Task: estimate the LAK on r2SCAN geometries result for an O atom (bonded to 2 In, 1 Ga and 1 Zn at 1.93 to 2.22 Å) in amorphous InGaZnO4 quenched at 3 K/ps (defect-free, melt-quenched sample 2) (remark: such values missed their lab check; a learned potential made the glass).
Answer: nuclear quadrupole coupling constant C_Q of ¹⁷O 2.10 MHz